Formula  Space group  Theory  V/N [Å³ per atom]
Ba3Lu2Se6  I4/mmm, No. 139  MACE-MPA-0 (machine-learned potential)  33.6